Calculated properties

Compound; Symmetry; Functional; Remark; Result
cubic Rh2VIn; Fm-3m; DFT (r2SCAN); -; calculated bandgap energy 0.00 eV
orthorhombic Ca2Fe2TaN5; Cmc21; DFT (r2SCAN); -; "calculated density 5.32 g/cm^3; E_hull (compound itself excluded from the hull) 41 meV atom⁻¹; E_coh per atom 5.45 eV atom⁻¹"
Mg3NbO5; P1; DFT (r2SCAN); -; volume 10.5 Å3/atom
hexagonal Zr5CSb3; P63/mcm; DFT (r2SCAN); -; enthalpy of formation -0.88 eV atom⁻¹
tetragonal MgZn2BeTe4; I-4; DFT (r2SCAN); -; enthalpy of formation -0.64 eV atom⁻¹
orthorhombic NaScGeS4; Pnma; hybrid DFT (HSE06); -; calculated Eg^dir 2.73 eV
tetragonal InGe2Sb(112); I-42d; r2SCAN+rVV10; -; surface energy σ 0.68 J/m2
tetragonal Sc2Co4SnGe; P4/mmm; DFT (PBEsol); -; calculated bandgap energy 0.00 eV
monoclinic LaYMgO4; P21/c; DFT (r2SCAN); -; volume 14.2 Å3/atom
monoclinic Mg5Rh(CN2)6; C2/m; DFT (r2SCAN); -; enthalpy of formation -0.55 eV atom⁻¹
cubic Ag2Hg3Se4; P-43m; r2SCAN+rVV10; -; volume 26.6 Å3/atom
triclinic LiSi3BO8; P-1; DFT (r2SCAN); -; "calculated density 2.81 g/cm^3; E_hull (compound itself excluded from the hull) 22 meV atom⁻¹; E_coh per atom 6.26 eV atom⁻¹"
tetragonal CoPaO4; I41/amd; DFT (r2SCAN); -; calculated Eg^dir 0.38 eV
monoclinic NiTi2NbN5; P21; DFT (r2SCAN); -; magnetization M 0.00 Bohr magnetons per atom
tetragonal SrIn2Bi; P4/mmm; DFT (r2SCAN); -; "calculated density 7.24 g/cm^3; E_hull (compound itself excluded from the hull) 81 meV atom⁻¹; E_coh per atom 2.70 eV atom⁻¹; DOS at the Fermi level 0.41 per eV per atom"
WO3(N2O4); P1; r2SCAN+rVV10; -; "calculated density 4.13 g/cm^3; E_hull (compound itself excluded from the hull) 25 meV atom⁻¹; E_coh per atom 4.84 eV atom⁻¹"
cubic FrRbKAs(311); F-43m; DFT (r2SCAN); may be polar; surface energy σ 0.24 J/m2
triclinic ScTiPt2; P-1; DFT (r2SCAN); -; "calculated density 11.65 g/cm^3; E_hull (compound itself excluded from the hull) 3 meV atom⁻¹; E_coh per atom 6.19 eV atom⁻¹; DOS at the Fermi level 0.41 per eV per atom"
orthorhombic La2Re3O9; Imma; hybrid DFT (HSE06); -; volume 13.1 Å3/atom
rhombohedral Ni3MoO6; R-3; r2SCAN+U; -; volume 10.7 Å3/atom
monoclinic Cu3In3Ga2P2S6; Cm; hybrid DFT (HSE06); -; calculated Eg^dir 1.63 eV
triclinic Bi2CoTe5; P1; r2SCAN+rVV10; -; "calculated density 7.52 g/cm^3; E_hull (compound itself excluded from the hull) 38 meV atom⁻¹; E_coh per atom 3.03 eV atom⁻¹; DOS at the Fermi level 0.15 per eV per atom"
tetragonal MnIrGa; I-4m2; DFT (r2SCAN); -; "largest atom-resolved magnetic moment 3.75 Bohr magnetons; μ_0M_s 0.00 T; unsigned degree of spin polarisation at EF 0.00 %; energy change from FM to the most stable non-FM ordering -283 meV per magnetic atom"
trigonal Co2B2O3Se3; P3; r2SCAN+rVV10; -; enthalpy of formation -1.38 eV atom⁻¹
triclinic SrMo6Se6; P-1; r2SCAN+rVV10; -; K0 50 GPa
monoclinic Ca2Ga(CN2)2N; P21/m; DFT (r2SCAN); -; enthalpy of formation -0.88 eV atom⁻¹
monoclinic SnTeSe; P21/m; rev-vdW-DF2; -; "calculated density 5.97 g/cm^3; E_hull (compound itself excluded from the hull) 87 meV atom⁻¹; DOS at the Fermi level 0.10 per eV per atom"
Cr3OsO6F2; P21212; r2SCAN+rVV10; -; "calculated density 6.55 g/cm^3; E_hull (compound itself excluded from the hull) 47 meV atom⁻¹; E_coh per atom 5.43 eV atom⁻¹"
SnSe7; P1; r2SCAN+rVV10; -; enthalpy of formation -0.13 eV atom⁻¹
orthorhombic ThFe2SiC; Cmcm; DFT (r2SCAN); -; enthalpy of formation -0.43 eV atom⁻¹
monoclinic FeNiAs2(101); P21/m; DFT (r2SCAN); -; electron work function 4.98 eV
tetragonal AgGaO2; I-42d; r2SCANh; -; magnetization M 0.00 Bohr magnetons per atom